First-principles data

amorphous-phase InGaZnO₄, Zn atom (neighbours O at 1.92, 1.95 and 2.02 Å; nearest metal In at 2.84 Å; 1.87 Å from the defect) at an O vacancy (charge +1; the missing O was bonded to 3 In and 1 Zn; nearest metals In at 1.8 Å, Zn at 1.9 Å, In at 2.5 Å, In at 2.6 Å and Ga at 3.5 Å) by r2SCAN (remark: not checked against measurements; a learned potential made the glass; the isotropic part lacks core polarization; this form is never the stable one in HSE06) -> isotropic ⁶⁷Zn hyperfine coupling 108 MHz, principal ⁶⁷Zn hyperfine value (smallest in size) 96.0 MHz, principal ⁶⁷Zn hyperfine value (middle in size) 103 MHz, principal ⁶⁷Zn hyperfine value (largest in size) 126 MHz
a-GaZnO (Ga:Zn = 1:5), Zn atom (neighbours O at 1.92, 1.96, 1.99 and 2.10 Å; nearest metal Zn at 2.79 Å; 4.49 Å from the defect) at an O vacancy (charge +1; the missing O was bonded to 1 Ga and 3 Zn; nearest metals Ga at 1.5 Å, Zn at 1.9 Å, Zn at 2.2 Å, Zn at 2.3 Å and Zn at 3.4 Å) by LAK on r2SCAN geometries (remark: not checked against measurements; a learned potential made the glass; the isotropic part lacks core polarization; this form is never the stable one in HSE06) -> isotropic ⁶⁷Zn hyperfine coupling 8.1 MHz, principal ⁶⁷Zn hyperfine value (smallest in size) 6.9 MHz, principal ⁶⁷Zn hyperfine value (middle in size) 7.3 MHz, principal ⁶⁷Zn hyperfine value (largest in size) 10.2 MHz
a-GaZnO (Ga:Zn = 1:1), Zn atom (neighbours O at 1.90, 1.97 and 1.99 Å; nearest metal Ga at 2.90 Å; 1.87 Å from the defect) with the most spin in its sphere at an O vacancy (charge +1; the missing O was bonded to 1 Ga and 3 Zn; nearest metals Zn at 1.9 Å, Zn at 1.9 Å, Ga at 2.0 Å, Zn at 2.1 Å and Zn at 3.7 Å) by HSE06 on r2SCAN geometries (remark: not checked against measurements; a learned potential made the glass; the isotropic part lacks core polarization; this form is never the stable one in HSE06) -> isotropic ⁶⁷Zn hyperfine coupling 140 MHz, principal ⁶⁷Zn hyperfine value (smallest in size) 132 MHz, principal ⁶⁷Zn hyperfine value (middle in size) 134 MHz, principal ⁶⁷Zn hyperfine value (largest in size) 154 MHz
a-GaZnO (Ga:Zn = 1:2), Zn atom (neighbours O at 1.96, 1.97, 1.98 and 1.99 Å; nearest metal Ga at 3.14 Å; 5.21 Å from the defect) at interstitial H (charge 0; as a hydroxyl; nearest metals Ga at 2.4 Å, Zn at 2.5 Å, Ga at 2.6 Å, Zn at 2.7 Å and Zn at 2.8 Å) by r2SCAN (remark: not checked against measurements; a learned potential made the glass; the isotropic part lacks core polarization; this form is never the stable one in HSE06) -> isotropic ⁶⁷Zn hyperfine coupling 17.9 MHz, principal ⁶⁷Zn hyperfine value (smallest in size) 16.6 MHz, principal ⁶⁷Zn hyperfine value (middle in size) 17.3 MHz, principal ⁶⁷Zn hyperfine value (largest in size) 19.9 MHz